HISS gives ScLiSTe (#156) a wavenumber of the lowest-lying optical phonon at the Brillouin zone centre (negative if imaginary) of 119.8 1/cm.